1. ordered Hg0.5Cd0.5S (space group #186): Stillinger-Weber (force field) elastic constant C44 29.37 GPa, Poisson's ratio (Hill average) 0.286, longitudinal speed of sound in a polycrystal 4.149 km/s, transverse speed of sound in a polycrystal 2.272 km/s, elastic Debye temperature 258.0 K
2. SrAl2Ga2 (space group #164): RPBE formation energy -0.21 eV/atom
3. Nb3MoO8 (space group #21): PBE (remark: doubtful: it includes the strain energy of another functional's geometry) formation energy -2.29 eV/atom
4. LuAlO3 (space group Cm): MACE-MPA-0 (machine-learned potential) volume 12.0 Å³/atom